Calculated properties

ωB97M-V/SMD//B3LYP-D4 with 12 explicit outer waters gives the reaction [Mg(C2H4NO2)(H2O)4]⁺(aq) ⇌ [Mg(C2H4NO2)(OH)(H2O)3](aq) + H⁺(aq) (ligand, in any protonation state: glycinate) (remark: this method missed its lab check; the method's mean absolute error on like measurements is 1.6 log units) a pKa at 25 °C of 10.0 and a standard Gibbs energy of reaction at 25 °C of 57.0 kJ/mol.
optB88-vdW//rev-vdW-DF2 predicts that (CH3)2NNH2* → CH3N(CH2)NH2* + H* on Ru(0001) precovered with 1.3 dmbd nm⁻² (1.59 nm² cell, dmbd: 2,3-dimethylbutadiene) (remark: the same calculation in rev-vdW-DF2 missed its lab check on clean surfaces' barriers; the clean surface's cell may differ in width) has an energy of the transition state less that on the clean surface, both relative to the gas of 0.37 eV.
rev-vdW-DF2 gives subsurface interstitial P under the Si-terminated IrSi(011) surface (axes b < a < c, 1.3 P atoms/nm², most stable site up to 2.15 Å deep) (remark: a host atom moved far off its site; metastable, as a structure with a displaced host atom lies over 1 eV lower) a height of P above the clean surface's top atoms of -1.50 Å, a distance from P to the nearest Ir of 2.18 Å, a distance from P to the nearest Si of 2.37 Å and a Bader charge of P of -0.13 e.
DFT (LDA) predicts that Ba/Ta co-substituted Pca2₁ HfO2 (Ba on 6.25% of cation sites, Ta on 12.5% of cation sites) (cell and ions relaxed to zero stress, single Hf26Ta4Ba2O64 SQS cell, single-domain state, 1 along the long axis, 3 along P measured from the fluorite phase) (remark: not checked against measurements) has a piezoelectric constant e33 of -1.41 C/m², a piezoelectric constant e31 of -1.63 C/m², a piezoelectric constant e32 of -1.79 C/m², a piezoelectric constant e15 of -0.22 C/m² and a piezoelectric constant e24 of 0.61 C/m².
r²SCAN+rVV10 gives a top Si atom (originally bonded to 4 O) carrying 2 acac (the surface has 2 H on its O atoms) on a-SiO2 with free OH at 1.4 per nm² (cell area 1.45 nm²) (remark: a state may be metastable; another Si also takes a fifth neighbour, which the equation doesn't show; crowded by its periodic images; one patch of a glass that a learned potential made; the site is in a strained three-membered ring; the surface is metastable, as it has a lower form) an outward displacement of the Si atom of 1.07 Å and a number of the Si atom's remaining bonds to the surface of 1.
RPBE ΔSCF on r²SCAN+rVV10 geometries predicts that a surface Pt atom (bonded to 9 Pt, and to Cl of the adsorbate; level with the adsorbate-free surface's top heavy atom; one of 6 alike) beside the adsorbed product of the step TiCl3* → TiCl2* + Cl* (earlier: TiCl4 dissociates at its bond to Cl) on bare Pt(111) (coverage 0.94 per nm²) (remark: its lab check passed, but had no case like this; the program warned about the relaxation's electronic state; the product may have lower forms) has a core-level Pt 4f7/2 binding energy (from the Fermi level, calibrated to one measured line) of 70.94 eV and a core-level Pt 4f7/2 binding-energy shift (relative to the substrate's own line) of -0.12 eV.
r²SCAN-D4/SMD//B3LYP-D4 with no outer waters predicts that the aqueous conversion of [Te(C4H3O6)(OH)4]⁻ (octahedral, singlet, ligand bound by 2 alcohol O, protonated at carboxyl O) to [Te(C4H3O6)(OH)4]⁻ (octahedral, singlet, ligand bound by 1 alcohol O and 1 carboxyl O, protonated at alcohol O) (ligand, in any protonation state: L-tartrate) (remark: not checked against measurements) has a standard Gibbs energy change at 25 °C of 3.1 kJ/mol.
r²SCAN+rVV10//rev-vdW-DF2 predicts that the splitting of surface-bound HI into hydrogen and iodine adatoms on the (110) face of molybdenum already carrying 4.5 N(CH3)2 per square nanometer (A = 1.12 nm²) (remark: the same calculation in rev-vdW-DF2 missed its lab check on clean surfaces' barriers; the layer rearranges into a higher form than its reference, and a lower one may exist; any barrier to entering the layer is left out; the saddle is mainly another motion than the bond's breaking) has an energy of the transition state relative to the gas-phase reactant of -0.23 eV.
PW6B95-D3(BJ)//ωB97X-D3(BJ) gives the reactant complex of the gas-phase protolysis Sn(NH2)Cl3 + NH3 → Sn(NH2)2Cl2 + HCl (singlet) (remark: not checked against measurements) an enthalpy at 298 K relative to the separated reactants of -51.7 kJ/mol.
DFT (r2SCAN) gives a Zn atom (bonded to 4 O; 3.56 Å from the defect) at an O vacancy (charge +2; the missing O was bonded to 1 Ga and 3 Zn; nearest metals Ga at 1.8 Å, Zn at 2.2 Å, Zn at 2.3 Å, Zn at 2.3 Å and Zn at 3.1 Å) in amorphous Ga-Zn-O with Ga:Zn = 1:2 (remark: not checked against measurements; a learned potential made the glass; without the cell's charged background, about 0.2 eV higher per unit of positive charge; with the core hole its sign may differ) an initial-state Zn 1s binding-energy shift (relative to its element's mean in the defect-free film) of 0.71 eV and an initial-state Zn 1s binding-energy shift (relative to the same atom without the defect) of 0.06 eV.
r²SCAN on HSE06 geometries predicts that Ti on Ga's site next to interstitial O in beta-Ga2O3 in C2/m (charge 0, spin 1/2, on the Ga site with 6 O at a mean 2.00 Å, about C1 symmetry, nucleus: Ga with 5 O at 1.85 to 2.01 Å, 2.01 Å from the atom with the most spin) (remark: this charge is never the stable one) has a quadrupole coupling eQVzz/h of ⁶⁹Ga of 20.9 MHz and a net spin on the atom (in its Voronoi cell) of -0.009 electrons.
optB86b-vdW on r²SCAN geometries predicts that Pd diffusion via vacancies in NbC in Fm-3m (C-site substitutional–vacancy pair, vacancy also on the C site) (remark: the same calculation in r2SCAN missed its lab check) has an activation energy of diffusion at a fixed vacancy concentration of 3.02 eV.